Simulation summary

Formula, Space group, Case, Theory, Remark, Result
Ca2(O2)F2 (11-1), C2/m, "top layer F, then O, from the bulk band edges", r2SCAN, -, ionization energy 5.43 eV
bulk 2H-tungsten diselenide, P6_3/mmc, "As_i diffusion, 1+ charge state, unpaired electrons: 2", HSE06, "r2SCAN's barrier changed by -0.17 eV from the smaller supercell to the larger, so it may not be converged in the cell's size", migration barrier (within the (0 0 1) plane) 0.25 eV